DFT results

PBEsol run on CeRuSi3 [I4mm], Os substituting for Ru, 1 in 5 finished: N(E) within ~0.4 eV of EF = 1.598 states/eV per atom
HSE06 run on Mg2Zr2Zn [I4/mmm] finished: N(E) within ~0.4 eV of EF = 0.568 states/eV per atom, shear modulus (VRH average) = 27.70 GPa, isotropic Young's modulus in the Voigt–Reuss–Hill (VRH) scheme = 73.34 GPa, elastic constant C11 = 92.37 GPa, elastic constant C12 = 72.45 GPa, elastic constant C13 = 52.73 GPa